Computed values

1. LaPdSn [P-62m], (10-10) surface, 19.7 Å film: r2SCAN+SOC density of states within about 0.2 eV of the Fermi level 0.427 states/eV per atom
2. B<sub>5</sub>N<sub>3</sub>P<sub>2</sub> [Imm2, #44]: hybrid DFT (HSE06) theoretical widest gap near the Fermi level 0.942 eV, theoretical gap between filled and empty levels 0.942 eV
3. CoNi4 [R-3m], (10-11) surface, 4.2 Å film: PBEsol+DMFT largest lasting moment of a d shell in the paramagnet 1.306 μB, largest instantaneous moment of a d shell 1.782 μB, mass enhancement of the quasiparticles 3.487
4. KB<sub>2</sub>TaO<sub>6</sub> [Pmn2<sub>1</sub>, #31]: AM05 theoretical widest gap near the Fermi level 3.675 eV, theoretical gap between filled and empty levels 3.675 eV
5. LaO2 [Immm], (010) surface, 13.2 Å film: DFT-PBEsol ionization potential 4.74 eV
6. PtPd<sub>3</sub>Sb [C2/m, #12], neutral point defect V<sub>Pt</sub>, calculated in a cell of 30 atoms: DFT-PBEsol density of states within about 0.4 eV of the Fermi level 0.675 states/eV per atom
7. TiCrN [P4/nmm, #129], neutral point defect Ti<sub>Cr</sub>, calculated in a cell of 24 atoms: DFT-PBEsol density of states within about 0.4 eV of the Fermi level 0.554 states/eV per atom
8. TaNb<sub>2</sub>WS<sub>8</sub> [Imm2, #44], neutral point defect W<sub>Nb</sub>, 24-atom cell, chemical potentials of the pure elements: PET-OMat-S (machine-learned potential) (remark: doubtful: it includes the strain energy of another functional's geometry) defect formation energy 0.45 eV
9. ordered AlP<sub>0.5</sub>Sb<sub>0.5</sub> [Pmn2<sub>1</sub>, #31]: PBEsol+D3(BJ) energy of formation -0.22 eV per atom
10. YMn2Al5 [I4/mmm], neutral Vac_Mn, supercell size: 32 atoms, reference: pure elements: DFT (r2SCAN) defect formation energy 1.40 eV
11. Rh<sub>2</sub>Pd<sub>13</sub> (010) surface [P-1, #2], 11.6 Å thick: DFT (r2SCAN) mean distance to the nearest neighbour 2.701 Å, distance between the film's outermost nuclei 10.42 Å, shortest distance between two atoms 2.665 Å
12. Co7NiSiGe3 [Pm], Fe substituting for Co (site 5 of 7), 1 in 14: DFT (r2SCAN) lattice constant a 4.972 Å, lattice constant b 3.808 Å, lattice constant c 7.132 Å, mean distance from the doped site to its 13 nearest neighbours 2.583 Å, change in volume per atom 0.874 %
13. AlB<sub>2</sub>N<sub>3</sub> [P6<sub>3</sub>/mcm, #193], isolated sheet, 1-layer-thick film: DFT (r2SCAN) ionization potential 5.65 eV
14. MgMoN2 [P63/mmc], Mn substituting for Mg, 5.56% Mn: DFT (r2SCAN) net spin moment of the cell 5 μB, largest spin moment on one atom 4.110 μB
15. La<sub>2</sub>PtSi<sub>2</sub> [C2/m, #12]: hybrid DFT (HSE06) theoretical band gap 0.00 eV
16. Nb<sub>2</sub>ZrVB<sub>3</sub> [Cm, #8]: optB86b-vdW theoretical band gap 0.00 eV